lutetium gallium aluminum oxide (LuGa2AlO6) (Cm, No. 8) / GGA-PBEsol / conduction-band effective mass 0.34 m0